First-principles data

According to PET-OMat-S (machine-learned potential), NiGe2 (space group Pnnm) (remark: without LO-TO splitting) has a highest zone-center phonon of 265 cm-1.